Calculated properties

compound	space group	theory	remark	magnetic moment per atom [Bohr magnetons per atom]
WMo	Cmmm	GGA-PBEsol	-	0.00
La2Ti2O7	Cmc21	r2SCAN meta-GGA	-	0.00
Mg2TiRh3	P-3m1	r2SCAN meta-GGA	-	0.00
TlAl15As16S48	Cm	optB86b-vdW	-	0.00
Ba24CoMo7O48	P-1	r2SCAN meta-GGA	the magnetic order is undecided	0.04
Sc4ZrV23Ge24	C2	r2SCAN meta-GGA	-	0.00
Na8Cu5O10	Cm	r2SCAN meta-GGA	-	0.00
melilite-type Ba2ZnGe2O7	-	r2SCAN meta-GGA	-	0.00
defect chalcopyrite mercury gallium telluride	-	HSE06 hybrid DFT	-	0.00
ScTiP	P4/nmm	r2SCAN meta-GGA	the magnetic order is undecided	0.15
wurtz-kesterite copper zinc silicon sulfide	-	r2SCAN+rVV10	-	0.00
Hf2TaRu5B2	P4/mbm	r2SCAN meta-GGA	-	0.00